A sulfur-on-carbon substitution adjacent to a boron-on-silicon substitution in 4H-SiC (4H polytype, charge 0, spin 1/2, on the hexagonal site of C and the hexagonal site of Si, about Cs symmetry, nucleus: Si with 4 C at 1.88 to 1.89 Å, 3.1 Å from the atom with the most spin, mean of 2 alike) was studied in PBEsol on HSE06 geometries (remark: the cell is far too small for this state; sensitive to the k-mesh; rough, as it's sensitive to the k-mesh; the isotropic part lacks core polarization), where its ²⁹Si isotropic hyperfine coupling constant equals -25.8 MHz and its anisotropic ²⁹Si hyperfine constant b (A∥ = a + 2b) equals -1.34 MHz.